Q: What does r2SCAN give for LaMnAsSe (space group P4/nmm)?
A: The D_calc is 5.20 g/cm³, the cohesive energy Ec is 4.51 eV per atom and the total density of states (TDOS) at EF is 0.292 per eV per atom.

Q: What does r2SCAN+rVV10 give for Sr2OTe (space group P4/nmm)?
A: The D_calc is 4.94 g/cm³, the energy above the lowest-energy combination of other phases is 1 meV per atom and the cohesive energy Ec is 4.85 eV per atom.

Q: What does PBE give for ZrCl2 (space group R3m)?
A: The D_calc is 3.55 g/cm³, the energy above the lowest-energy combination of other phases is -62 meV per atom and the cohesive energy Ec is 4.73 eV per atom.

As measured, Pa2O5 (cubic fluorite-related, Fm-3m) has a density of 11.14 g/cm³.
Q: What does r2SCAN+U give for Pa2O5 (space group P63/mmc) (no spin)?
A: The D_calc is 9.46 g/cm³.

Task: estimate the r2SCAN result for Ti3Sb (space group Pm-3m).
Answer: D_calc 6.15 g/cm³, energy above the lowest-energy combination of other phases 43 meV per atom, cohesive energy Ec 4.55 eV per atom and total density of states (TDOS) at EF 1.06 per eV per atom

Q: What does PBE give for Fe2Se3 (space group C2/m)?
A: The D_calc is 4.69 g/cm³, the energy above the lowest-energy combination of other phases is 77 meV per atom, the cohesive energy Ec is 3.80 eV per atom and the total density of states (TDOS) at EF is 0.30 per eV per atom.

Task: estimate the r2SCAN result for W2Ni3B (space group P6_3/mmc).
Answer: D_calc 13.74 g/cm³, energy above the lowest-energy combination of other phases 210 meV per atom, cohesive energy Ec 6.03 eV per atom and total density of states (TDOS) at EF 0.83 per eV per atom

Q: What does PBE give for CoMoTeO6 (space group P2_12_12)?
A: The D_calc is 4.98 g/cm³, the energy above the lowest-energy combination of other phases is 60 meV per atom and the cohesive energy Ec is 4.96 eV per atom.

In the lab, ZnSiO3 (ilmenite, R-3) shows a density of 5.253 g/cm³ (X-ray density, powder X-ray diffraction).
Q: What does r2SCAN give for clinopyroxene ZnSiO3?
A: The D_calc is 4.24 g/cm³, the energy above the lowest-energy combination of other phases is 28 meV per atom and the cohesive energy Ec is 5.40 eV per atom.

Task: estimate the r2SCAN+D3 result for Bi3Te3BrCl2 (space group P31m).
Answer: D_calc 6.30 g/cm³ and energy above the lowest-energy combination of other phases 2 meV per atom

Q: What does r2SCAN+rVV10 give for EuBrCl (space group P4/nmm)?
A: The D_calc is 4.97 g/cm³, the energy above the lowest-energy combination of other phases is 76 meV per atom and the cohesive energy Ec is 4.28 eV per atom.

Task: estimate the r2SCAN+D4 result for C5H2N3Cl (space group Cm).
Answer: D_calc 1.64 g/cm³ and energy above the lowest-energy combination of other phases 520 meV per atom